GaAs (F-43m), As recoil, E_PKA = 27.1 eV, one run, T = 0 K, 144 atoms, CN = 4 (Ga), initial velocity ≈3° off [110] and 33° off the PKA→bonded neighbor vector, impact parameter b = 0.2 Å to As 4.0 Å ahead by r2SCAN molecular dynamics → distance of the struck atom from its site (at 61.53 fs) 3.26 Å, distance of the struck atom from its site (at 90.04 fs) 4.12 Å, distance of the struck atom from its site (at 133.11 fs) 5.19 Å, distance of the struck atom from its site (at 200.15 fs) 5.36 Å, distance of the struck atom from its site (at 305.67 fs) 5.42 Å, distance of the struck atom from its site (at 455.54 fs) 4.72 Å
SiCl2CH3(ads) → CH3(ads) + SiCl2(ads) on Co(0001) by rev-vdW-DF2 (remark: not checked against measurements) → reaction energy (each species adsorbed separately) 0.18 eV
Si_3≡Si• defect near the interface of the Hf0.5Zr0.5O2/SiO2/Si(001) stack, 0.7 Å above the lower Si(001)/SiO2 interface, in the Si, interface 4 by r2SCAN (remark: one site in one model; the same calculation in HSE06 failed its lab check) → transition level above valence band of Si (0/-1) 0.53 eV
clean Si0.5Ge0.5(100)-p(2×2) surface with buckled dimers, recoil ejection of Ge from the surface, kick 50° from the outward normal at a random open azimuth to the Ge atom, which has 2 Ge-Ge and 1 Ge-Si bonds to the surface and is outermost, 1.22 nm² cell at 0 K by r2SCAN molecular dynamics (remark: not checked against measurements) → outward kinetic energy left to the Ge once it has escaped (estimated after a recoil of 11.74 eV) 0.24 eV, outward kinetic energy left to the Ge once it has escaped (estimated after a recoil of 12.39 eV) 0.57 eV